Calculated properties

According to PBE+U, HfTi3O8 (Cmmm) (+3% biaxial strain in the (100) plane, other dimensions held) has a theoretical E_g^dir of 2.237 eV.
According to PBE0@PBE, rhombohedral ordered Ge0.5Si0.5C (R3m, rhombohedral) ((11-20) plane strained biaxially by -0.5%) has a theoretical E_g^dir of 4.296 eV.
At the HSE06 level, cubic Ca2AuAs (Fm-3m, cubic) shows a theoretical E_g^dir of 0.427 eV.
At the GW (G0W0 from PBE) level, cubic ordered Sn0.125Si0.875 (P-43m, cubic) (uniaxially strained by +1% along [110]) shows a theoretical E_g^dir of 0.599 eV.
According to optB88-vdW, hexagonal aluminum phosphide (P63/mmc, hexagonal) has a theoretical E_g^dir of 0.980 eV. Experiment gives AlP (F-43m) a smallest direct gap of 3.6 eV (298 K, at zone centre).
According to HSE06@PBE, monoclinic ordered Ge0.25Si0.75O2 (C2, monoclinic) has a theoretical E_g^dir of 6.730 eV.
At the HSE06@PBE level, YGa4AlN6 (Cm) shows a theoretical E_g^dir of 3.296 eV.
According to HSE06@PBE, CdI2-type tin diselenide has a theoretical E_g^dir of 1.443 eV. Measurements on SnSe2 (P-3m1) find a smallest direct gap of 1.62 eV (CdI2 type, single crystal, 300 K, forbidden direct transitions, optical absorption edge).